DFT (r2SCAN) gives InAs (F-43m) with Sc replacing 1.56% of the In atoms (2.8×10²⁰ cm⁻³) (periodically repeated neutral dopants, r2SCAN+rVV10 lattice constants of the pristine host, site symmetry -43m) (remark: not checked against measurements) a mean bond distance between the scandium atom and its first neighbours of 2.625 angstrom, a displacement Δr of Sc relative to the host lattice site of 0.00 angstrom and a mean NN distance d_NN of the replaced atom (undoped host) of 2.634 angstrom.